Calculated properties

Compound; Symmetry; Theory; Cell volume per atom [A^3/atom]
CaInGaO4; Pnma, #62; HSE06; 13.2